| Formula | Symmetry | Functional | Result |
|---|---|---|---|
| KEu(NH₂)₄ | C2/c, #15 | DFT-r2SCAN | electron DOS effective mass 5.5 m_e; effective conduction band density of states (300 K) 3.2e+20 cm⁻³; energy separation to the next conduction band of the same spin 0.02 eV; energy separation to the opposite-spin conduction band minimum 2.40 eV; hole effective mass 10 m_e; hole density-of-states effective mass 5.5 m_e |
| BeIn₂Se₄ | I-4, #82 | r2SCAN+rVV10 | electron DOS effective mass 0.19 m_e; effective conduction band density of states (300 K) 2.1e+18 cm⁻³; energy distance from the lowest conduction band to the next 0.96 eV; hole effective mass 0.66 m_e; hole density-of-states effective mass 1.8 m_e; Nv at 300 K 6.2e+19 cm⁻³ |
| RbKSiOSeS | P-1, #2 | r2SCAN+rVV10 | electron DOS effective mass 0.39 m_e; effective conduction band density of states (300 K) 6.2e+18 cm⁻³; energy distance from the lowest conduction band to the next 0.67 eV; hole effective mass 3.1 m_e; hole density-of-states effective mass 5.5 m_e; Nv at 300 K 3.3e+20 cm⁻³ |
| K₅CuO₂(CO₃) | Aem2, #39 | DFT-r2SCAN | electron DOS effective mass 1.5 m_e; effective conduction band density of states (300 K) 4.6e+19 cm⁻³; energy distance from the lowest conduction band to the next 0.04 eV; hole effective mass 8.8 m_e; hole density-of-states effective mass 11 m_e; Nv at 300 K 8.7e+20 cm⁻³ |
| Ba₂BiTaS₆ | C2/m, #12 | r2SCAN+rVV10 | electron DOS effective mass 0.35 m_e; effective conduction band density of states (300 K) 5.1e+18 cm⁻³; energy distance from the lowest conduction band to the next 0.25 eV; hole effective mass 1.3 m_e; hole density-of-states effective mass 4.3 m_e; Nv at 300 K 2.2e+20 cm⁻³ |
| C₁₂H₁₈MoN₄O₄ | Cc, #9 | r2SCAN+rVV10 | electron DOS effective mass 23 m_e; effective conduction band density of states (300 K) 2.7e+21 cm⁻³; energy distance from the lowest conduction band to the next 0.00 eV; hole effective mass 6.0 m_e; hole density-of-states effective mass 10 m_e; Nv at 300 K 8.2e+20 cm⁻³ |
| RbAlF₄ | P4/mbm, #127 | DFT-r2SCAN | electron DOS effective mass 0.50 m_e; effective conduction band density of states (300 K) 8.9e+18 cm⁻³; energy distance from the lowest conduction band to the next 1.56 eV; hole effective mass 5.2 m_e; hole density-of-states effective mass 9.6 m_e; Nv at 300 K 7.5e+20 cm⁻³ |
| HfCl₄ | C2/c, #15 | r2SCAN+rVV10 | electron DOS effective mass 4.1 m_e; effective conduction band density of states (300 K) 2.1e+20 cm⁻³; energy distance from the lowest conduction band to the next 0.00 eV; hole effective mass 2.4 m_e; hole density-of-states effective mass 2.9 m_e; Nv at 300 K 1.2e+20 cm⁻³ |
| C38H30Cl2O2P2Ru | P-1 | r2SCAN+rVV10 | electron DOS effective mass 9.0 m_e; effective conduction band density of states (300 K) 6.8e+20 cm⁻³; energy distance from the lowest conduction band to the next 0.00 eV; hole effective mass 46 m_e; hole density-of-states effective mass 14 m_e; Nv at 300 K 1.3e+21 cm⁻³ |
| C10H6AgNO2 | P-1 | r2SCAN+rVV10 | electron DOS effective mass 3.4 m_e; effective conduction band density of states (300 K) 1.6e+20 cm⁻³; energy distance from the lowest conduction band to the next 0.01 eV; hole effective mass 8.5 m_e; hole density-of-states effective mass 9.7 m_e; Nv at 300 K 7.6e+20 cm⁻³ |
| Ag₂RuO₄ | Pnma, #62 | DFT-r2SCAN | electron DOS effective mass 4.4 m_e; effective conduction band density of states (300 K) 2.3e+20 cm⁻³; energy separation to the next conduction band of the same spin 0.07 eV; hole effective mass 4.8 m_e; hole density-of-states effective mass 7.4 m_e; Nv at 300 K 5.1e+20 cm⁻³ |
| PbCrSeO₆ | C2, #5 | DFT-r2SCAN | electron DOS effective mass 8.2 m_e; effective conduction band density of states (300 K) 5.9e+20 cm⁻³; energy separation to the next conduction band of the same spin 1.04 eV; hole effective mass 4.8 m_e; hole density-of-states effective mass 6.1 m_e; Nv at 300 K 3.8e+20 cm⁻³ |